Calculated properties

formula & space group & system & functional & remark & result \\
\hline
CoCu & C2/m, #12 & - & MACE-MPA-0 (machine-learned potential) & without LO-TO splitting & highest zone-center phonon frequency 251 cm-1 \\
Hf$_2$Au & I4/mmm, #139 & neutral Hf monovacancy, biaxially strained by -0.75% in the (001) plane, cell of 27 atoms & GGA-PBE & - & density of states within about 0.4 eV of the Fermi level 0.634 states/eV per atom \\
HfZrNbN$_3$ & Imm2, #44 & - & PET-OMat-S (machine-learned potential) & without LO-TO splitting & highest zone-center phonon frequency 531 cm-1 \\
PtNiSi2 & Pmn21 & (100) surface, 7.0 Å film & GGA-PBEsol & - & mean distance to the nearest neighbour 2.302 Å; distance between the film's outermost nuclei 5.223 Å; shortest distance between two atoms 2.227 Å \\
AgI & I$\bar{4}$m2, #119 & substitutional Se on the I site, +3% (001) epitaxial strain, dopant fraction 1/16 & GGA-PBE & - & lattice constant a 4.827 Å; lattice constant c 6.185 Å; mean distance from the doped site to its 4 nearest neighbours 2.569 Å; change in volume per atom -2.039 % \\
TaW$_3$Si$_8$ & P4/mmm, #123 & substitutional Nb on the W site (site 2 of 2), 1 in every 6 substituted & LDA (VWN) & - & density of states within about 0.4 eV of the Fermi level 0.231 states/eV per atom \\
LiNbO3-type LiTaO$_3$ & - & (11$\bar{2}$0) surface, 7.7 Å thick & GGA-PBEsol & - & electron affinity 4.0 eV \\
B2 ZrRu & Pm-3m & neutral H interstitial, 32-atom cell, Zr-rich & r2SCAN+D3(BJ)-ATM & doubtful: it includes the strain energy of another functional's geometry & formation energy 0.2 eV \\
AgPb$_4$O$_4$Cl & P4/n, #85 & two-dimensional (2D) nanosheet, 1 layer thick & optB88-vdW & - & ionization energy 5.5 eV \\
MgZr$_2$TiBi$_2$ & Immm, #71 & (100) surface, 8.3 Å thick & GGA-PBEsol & - & work function 3.9 eV \\
ordered BeAl$_{0.5}$Ga$_{1.5}$O$_4$ & Pm, #6 & - & MACE-MPA-0 (machine-learned potential) & - & shear modulus (Hill average) 55.74 GPa; Young's modulus (Hill average) 147.9 GPa; highest zone-centre vibration of the computed cell 820.5 cm⁻¹; energy of mixing from BeGa2O4 and BeAl2O4 in the P21/m structure 6.121 meV/atom; Poisson's ratio (Hill average) 0.326; longitudinal speed of sound in a polycrystal 7.365 km/s \\
CoGa2 & P4/mmm & (001) surface, 17.1 Å film & GGA-PBE & - & mean distance to the nearest neighbour 2.506 Å; distance between the film's outermost nuclei 14.46 Å; shortest distance between two atoms 2.499 Å \\